[r²SCAN] near-interface C_Si in SiO2/4H-SiC (polar faces), interface 1: SiO2 on the (0001) Si-polar face of 4H-SiC, site 5.8 Å into the 4H-SiC, 4 C neighbours (remark: one site in one model; the same calculation in HSE06 missed its lab check): U_eff (q = 0) = 3.46 eV
[HISS] an N vacancy near the interface of Si3N4 on Si(111), 1.2 Å into the amorphous Si3N4 from interface 2, at a site bonded to 3 Si (remark: one site in one model; the same calculation in HSE06 missed its lab check): U_eff (q = 0) = 0.56 eV
[r²SCAN] an interstitial O2 molecule in amorphous In-Ga-Zn oxide (In:Ga:Zn = 2:1:3), at a site beside a void where it rests at charge 0 as a triplet O2 molecule, with O bonded to no metal, and O bonded to no metal (remark: a learned potential made the glass; not checked against measurements, and a related check on crystals missed; one site in one model; in a larger cell the conduction band may take its electrons): effective U parameter (correlation energy) = -0.46 eV
[HISS] peroxide O-O dimer (self-trapped holes, defect charge +2) in amorphous In-Zn-O (5:1 In:Zn), on atoms within a few Å of an O site at the top of the valence band, originally bonded to Zn at 1.97 Å, Zn at 1.99 Å, In at 2.11 Å, In at 2.28 Å (remark: a learned potential made the glass; not checked against measurements, and a related check on crystals missed; a single hole may be bound too weakly; one site in one model): effective U parameter (correlation energy) = -0.99 eV